* VTiGe (space group P4/nmm), tin-for-germanium substitution, 1 in 8: r²SCAN+SOC density of states within about 0.4 eV of the Fermi level 0.592 states/eV per atom
* RhCoCa3O6 (space group R-3c), neutral calcium antisite on the cobalt site, 44-atom cell, from the pure elements: HSE (remark: doubtful: it includes the strain energy of another functional's geometry) formation energy -2.4 eV
* tungsten diphosphide (space group C2/m), silicon-for-phosphorus substitution (8-fold site), 1 in 24: HSE density of states within about 0.4 eV of the Fermi level 0.247 states/eV per atom
* (101) rutile iridium oxide surface, 5.2 Å film: r²SCAN+D3(BJ) density of states within about 0.2 eV of the Fermi level 0.541 states/eV per atom
* Pd8HgLiSr4Sb6 (space group I-42m): GGA-PBEsol density of states within about 0.4 eV of the Fermi level 0.432 states/eV per atom, energy of mixing from Sr2LiPd4Sb3 and Sr2HgPd4Sb3 in the P-4m2 structure -2.690 meV/atom
* Ca4TeSF4 (space group Cmmm): PET-MAD-S 1.6 (machine-learned potential) formation energy -3.4 eV/atom
* (10-10) Bi2AgPt surface (space group P-3m1), 3.8 Å film: BLYP (remark: doubtful) work function 4.0 eV
* (110) NiRu2GeSi2 surface (space group P4/mmm), 8.4 Å film: BEEF-vdW density of states within about 0.2 eV of the Fermi level 0.478 states/eV per atom